Computed values

RPBE//r²SCAN+rVV10 run on Si(111), with one F on each top Si atom, etch step (*Si)SiF3 + Cl2(g) → *SiCl + SiClF3(g) (Cl2 breaking the last Si-Si back bond; once the site has reacted with 2 F2), 1.15 nm² cell (remark: not checked against measurements; an adsorbed atom starts beneath the surface; may include the relief of strain in an etched pit) finished: energy of the separated products relative to the separated reactants = -3.47 eV
PBE0-D3(BJ) on r²SCAN+rVV10 geometries run on borophosphosilicate glass with three B and two P to 14 Si (modelled as Si28B6P4O75), reaction B-O + HBr → B-Br + H-O of one molecule with one B-O bond, at one 1.38 Å bond picked as typical, with the attacked B bonded to 3 O, and the leaving O to 1 B and 1 P at an angle of 142° to the bond (remark: the same calculation in r2SCAN+rVV10 missed its lab check on reaction energies; the glass is a bond-switching model) finished: net reaction energy E_rxn (reference: molecule in vacuum and empty glass matrix, negative values favorable) = 0.87 eV
rev-vdW-DF2//r²SCAN+rVV10 run on LiF(100) surface, ligand transfer F* + SiCl3(CH3) → Cl* + SiFCl2(CH3), which hands Cl to a top Li atom (originally bonded to 5 F), surface area of 1.18 nm² per cell (remark: not checked against measurements; the product has a lower form) finished: net reaction energy including product desorption, relative to the separated reactants = 1.36 eV, energy to desorb the gaseous product = 0.77 eV
r²SCAN+rVV10//rev-vdW-DF2 run on the reaction HCOOH* → CHOH* + O* on Ir(211) precovered with 1.6 (EtCp) per nm², 1.82 nm² cell (remark: not checked against measurements) finished: surface reaction energy ΔE, each adsorbate in its own cell = -0.77 eV
optB88-vdW//rev-vdW-DF2 run on cyclo[CH₂CH₂CH₂CH₂CH₂]* → cyclo[CH₂CH₂CH₂CH₂CH]* + H* on the Al-terminated (101̄1) surface of Ni₂Al₃ (remark: not checked against measurements) finished: surface reaction energy ΔE, each adsorbate in its own cell = -0.52 eV
RPBE//rev-vdW-DF2 run on dissociation of adsorbed cyclo[CH₂CH₂CH₂CH₂CH₂CH] into cyclo[CH₂CH₂CH₂CH₂CHCH]* and H* on Pt(111) (remark: not checked against measurements) finished: surface reaction energy ΔE, each adsorbate in its own cell = -0.14 eV
optB88-vdW//rev-vdW-DF2 run on reaction Al(N(CH3)2)(hfac)* → Al(hfac)* + N(CH3)2* on Al/Cu-terminated θ-CuAl2(101), hfac: hexafluoroacetylacetonate (remark: this method puts whole depositions too far uphill) finished: surface reaction energy ΔE, each adsorbate in its own cell = 0.69 eV
RPBE//rev-vdW-DF2 run on reaction OH* → H* + O* on Ni-terminated δ-Ni2Si(100) (axes b < a < c) precovered with 13.4 Si per nm², in-plane cell area 1.05 nm² (remark: not checked against measurements; the surface itself rearranges) finished: surface reaction energy ΔE, each adsorbate in its own cell = -0.46 eV
PBE0-D3(BJ) on r²SCAN+rVV10 geometries run on amorphous-phase Hf₂Si₂O₅N₂, reaction Hf-O + NH3 → Hf-NH2 + H-O of one molecule with one Hf-O bond, one site picked for a low-lying product, d(Hf–O) = 1.96 Å, ∠Hf–O–Hf = 147°, attacked Hf bound to 6 O, leaving O to 2 Hf (remark: the same calculation in r2SCAN+rVV10 missed its lab check on reaction energies; a learned potential made the glass; other bonds change too; the search is unsure in glasses with a metal; the attacked bond doesn't fully break) finished: net reaction energy E_rxn (reference: molecule in vacuum and empty glass matrix, negative values favorable) = -1.55 eV
optB88-vdW//rev-vdW-DF2 run on ring-opening step cyclo[C(CH₃)(NCH₃)N(CH₃)SiH]* -> SiHC(CH₃)(NCH₃)₂* on the Co(0001) surface (remark: not checked against measurements) finished: surface reaction energy ΔE, each adsorbate in its own cell = 0.88 eV
rev-vdW-DF2 run on cleavage of CH₂CCH₂* into CH₂CCH* and H* on Al/Cu-terminated η2-CuAl(001) (setting with b shortest and a longest) (remark: not checked against measurements) finished: surface reaction energy ΔE, each adsorbate in its own cell = 0.84 eV
PBE0-D3(BJ) on r²SCAN+rVV10 geometries run on amorphous Al3O3N, reaction Al-O + H2 → Al-H + H-O of one molecule with one Al-O bond, at one 1.76 Å bond picked as typical, with the attacked Al bonded to 2 O and 2 N, and the leaving O to 3 Al at angles of 93° and 137° to the bond (remark: the same calculation in r2SCAN+rVV10 missed its lab check on reaction energies; a learned potential made the glass; other bonds change too; the search is unsure in glasses with a metal; the attacked bond doesn't fully break) finished: net reaction energy E_rxn (reference: molecule in vacuum and empty glass matrix, negative values favorable) = 1.93 eV
optB88-vdW//rev-vdW-DF2 run on the reaction Ni(CO)* → Ni* + CO* on Si-terminated NiSi2(111) precovered with 10.4 Si per nm², 1.15 nm² cell (remark: this method puts whole depositions too far uphill) finished: surface reaction energy ΔE, each adsorbate in its own cell = 1.29 eV
rev-vdW-DF2 run on SiF₂N(CH₃)₂* → SiFN(CH₃)₂* + F* on Co/Si-terminated CoSi₂(110) (remark: not checked against measurements; the surface itself rearranges) finished: surface reaction energy ΔE, each adsorbate in its own cell = 0.60 eV
rev-vdW-DF2 run on the reaction AlClI3* → AlI3* + Cl* on Al-terminated D023-ZrAl3(110) (remark: this method puts whole depositions too far uphill) finished: surface reaction energy ΔE, each adsorbate in its own cell = -1.11 eV
optB88-vdW//rev-vdW-DF2 run on the reaction Al(CH3)3* → Al(CH3)2* + CH3* on Al-terminated RuAl(100) precovered with 1.9 PF3 per nm², 1.07 nm² cell (remark: this method puts whole depositions too far uphill; an adsorbed state may be short-lived) finished: surface reaction energy ΔE, each adsorbate in its own cell = 0.31 eV